Simulation summary

| Formula | Space group | Functional | Result |
|---|---|---|---|
| Sc4Ir2Pt | R-3m | r2SCAN | main component V_zz of the EFG tensor at Ir -1.94 ×10²¹ V/m²; (V_xx − V_yy)/V_zz at the Ir site 0.00; magnitude of C_Q(Ir) 38.4 MHz; position of the highest-frequency peak in the iridium NQR spectrum 19.2 MHz; main component V_zz of the EFG tensor at Pt -2.51 ×10²¹ V/m²; (V_xx − V_yy)/V_zz at the Pt site 0.00 |
| LaPtZn2Ge | Imm2 | r2SCAN | main component V_zz of the EFG tensor at Pt 11.0 ×10²¹ V/m²; (V_xx − V_yy)/V_zz at the Pt site 0.36 |